| Compound | Symmetry | System | measured | Method | Remark | Result |
|---|---|---|---|---|---|---|
| orthorhombic PbCl₂ (001) | - | film 10.0 angstroms in thickness | bulk PbCl2 (orthorhombic, Pnma): band gap 4.86 eV (5 K, from n=1 and n=2 excitons, assumed hydrogenic, exciton series) | DFT-r2SCAN | - | computed bandgap energy 3.25 eV |
| Ni₈P (101) | No. 139 | film 9.4 angstroms in thickness | - | PET-OMat-S (machine-learned potential) | - | surface energy per unit area 2.20 J m-2 |
| W3Mo3Al2 | Pmm2 | - | - | PET-OMAD-S (machine-learned potential) | - | compression modulus 239 GPa |
| BaSrPdAg (110) | No. 216 | film 16.2 angstroms in thickness | - | DFT-HSE06 | doubtful: it includes the strain energy of another functional's geometry | surface energy per unit area 0.42 J m-2 |
| Zr2VCo3 | P63/mmc | (10-10) surface, 13.0 Å film | - | vdW-DF3-opt1 | - | near-Fermi-level density of states (DOS, window half-width ≈ 0.2 eV) 1.241 states/eV per atom |
| KTcCl₃ | No. 9 | S_Cl center (site 1 of 6), 1 in every 24 substituted | - | DFT-PBEsol | - | net spin magnetisation per cell 1 μB; highest spin moment of any atom 0.361 μB |
| Nb₂V₃Mo₂ (101̄1) | No. 166 | film 7.5 angstroms in thickness | - | DFT-PBEsol | - | surface energy per unit area 3.08 J m-2 |
| Mg₃Ge₂ | No. 96 | Ga_Ge center, 1 in every 16 substituted | - | DFT-HSE06 | doubtful: it includes the strain energy of another functional's geometry | ΔE_sub -0.08 eV |
| SnHg3S4 | I-42m | - | - | PET-OMat-S (machine-learned potential) | - | ΔE_f -0.13 eV/atom |
| Ta2Nb2C3 | R-3m | - | - | DFT-PBEsol | - | cell volume per atom 12.2 A^3/atom |
| Co₂AuCu₃Sn₆ | No. 149 | - | - | DFT-PBEsol | - | unit-cell parameter a 7.040 Å; c 5.107 Å |
| Ti₃MnRh₂ | No. 123 | Ti_Mn[0] center, supercell size: 24 atoms | - | DFT-PBEsol | - | near-Fermi-level density of states (DOS, window half-width ≈ 0.4 eV) 0.852 states/eV per atom |
| NbNiGe (001) | No. 139 | film 6.4 angstroms in thickness | - | PET-OMat-S (machine-learned potential) | - | surface energy per unit area 1.87 J m-2 |
| La₂IrRhP₂O₂ | No. 115 | - | - | DFT-PBEsol | - | near-Fermi-level density of states (DOS, window half-width ≈ 0.4 eV) 0.435 states/eV per atom |
| AuNiSb | No. 216 | V_Au[0] center, 24-atom supercell, elemental reference states | - | SCAN+rVV10 | doubtful: it includes the strain energy of another functional's geometry | formation enthalpy 0.87 eV |
| SrCaAuAl (110) | No. 38 | film 7.8 angstroms in thickness | - | DFT-HSE06 | - | near-Fermi-level density of states (DOS, window half-width ≈ 0.2 eV) 0.496 states/eV per atom |
| BaHSI | No. 186 | Ca_Ba center, 1 in every 8 substituted | - | DFT-PBEsol | - | computed largest E_g near the Fermi energy 3.439 eV; computed HOMO-LUMO gap 3.439 eV |
| Lu₂CAt₂ | No. 164 | - | - | SCAN+rVV10 | - | computed bandgap energy 0.16 eV |
| Mg11YCu | C2/m | - | - | DFT-PBEsol | - | near-Fermi-level density of states (DOS, window half-width ≈ 0.4 eV) 0.451 states/eV per atom; Hill shear modulus 26.82 GPa; VRH Young's modulus 66.72 GPa; Voigt-Reuss-Hill Poisson ratio ν_VRH 0.244 |
| In₅As₂Sb₃ (100) | No. 44 | film 9.0 angstroms in thickness | - | DFT-PBEsol | - | valence band maximum below the vacuum level 4.71 eV |
| Ti₅Ni₆Al | No. 71 | - | - | DFT (LDA) | - | near-Fermi-level density of states (DOS, window half-width ≈ 0.4 eV) 1.109 states/eV per atom |
| LaNiO₆I (112̄0) | No. 149 | film 5.2 angstroms in thickness | - | r2SCAN+rVV10 | doubtful: it includes the strain energy of another functional's geometry | surface energy per unit area 1.25 J m-2 |
| zinc-blende SiGe | - | - | Si0.5Ge0.5 (alloy, amorphous): optical gap 1.45 eV (film, hydrogenated a-Si,Ge:H, about 50 at.% Ge, glow discharge, Tauc plot) | DFT-HSE06 | - | computed largest E_g near the Fermi energy 1.118 eV; computed HOMO-LUMO gap 1.118 eV |
| Ag₆Cu₅Al | No. 38 | Bᵢ[0] center, 36-atom supercell, elemental reference states | - | DFT-r2SCAN | - | formation enthalpy 1.32 eV |